At the r²SCAN+rVV10 level, CuGa2RhS5 [P2_1/m] shows an atomic volume of 19 Å^3/atom.